DFT results

| Crystal | Space group | Case | Theory | E$_{ad}$ (intact CH$_{4}$, r2SCAN) [eV] |
|---|---|---|---|---|
| TiNi6Pt4ZnAl8 | I4/mmm | (1110) surface | r2SCAN meta-GGA | -0.25 |
| ScNiAl2 | Cmcm | (010) surface | r2SCAN meta-GGA | -0.30 |
| Mg4CrRhV6O16 | R-3m | (10-11) surface | r2SCAN meta-GGA | -0.56 |
| (11-20)-oriented Zn$_{23}$TiSe$_{24}$ surface | P3m1, No. 156 | - | r2SCAN meta-GGA | -0.36 |
| (10-12)-oriented AcBeGe surface | P6$_{3}$/mmc, No. 194 | - | r2SCAN meta-GGA | -0.24 |
| (1 0 3)-oriented Sr$_{2}$Ti$_{2}$Sb$_{2}$OF$_{2}$ surface | I4/mmm, No. 139 | - | r2SCAN meta-GGA | -0.22 |
| (1 1 0)-oriented Ti$_{2}$RuO$_{6}$ surface | P4$_{2}$/mnm, No. 136 | - | r2SCAN meta-GGA | -0.40 |
| (1 1 4)-oriented RuIn$_{15}$Sb$_{16}$ surface | I-4m2, No. 119 | - | r2SCAN meta-GGA | -0.18 |
| (1 3 5)-oriented PrNiIn$_{2}$ surface | Cmcm, No. 63 | - | r2SCAN meta-GGA | -0.26 |
| ThCu4Zn | F-43m | (111) surface | r2SCAN meta-GGA | -0.15 |
| Ho7FeI12 | R-3 | (11-20) surface | r2SCAN meta-GGA | -0.16 |
| (1 3 0)-oriented LuNiIn$_{2}$ surface | Cmcm, No. 63 | - | r2SCAN meta-GGA | -0.23 |